DFT results

hybrid DFT (HSE06) predicts that C on B's site next to Si on B's site in h-BN (P63/mmc) (at the measured lattice, charge +1, spin 1/2, about C1 symmetry, nucleus: N with 1 C at 1.34 Å, 1 B at 1.48 Å and 1 Si at 1.74 Å, 1.74 Å from the atom with the most spin) has an isotropic ¹⁴N hfcc of 25.0 MHz, a ¹⁴N anisotropic hyperfine constant b (A∥ = a + 2b) of 2.34 MHz, a ¹⁴N nuclear quadrupole coupling constant of 2.32 MHz, an asymmetry parameter η of 0.88, a spin-up minus spin-down electron count in the atom's Voronoi cell of 0.045 electrons and a s contribution to the site's PAW-sphere spin magnetisation of 0.008 electrons. DD-PBE0 on HSE06 geometries gives Os on Al's site in wurtzite AlN (P63mc) (charge +3, spin 1, about C3v symmetry, nucleus: N with 1 Os at 1.90 Å and 3 Al at 2.01 Å, 1.9 Å from the atom with the most spin) an isotropic ¹⁴N hfcc of 0.57 MHz, a ¹⁴N anisotropic hyperfine constant b (A∥ = a + 2b) of -2.79 MHz, a ¹⁴N nuclear quadrupole coupling constant of 2.09 MHz and a spin-up minus spin-down electron count in the atom's Voronoi cell of 0.173 electrons.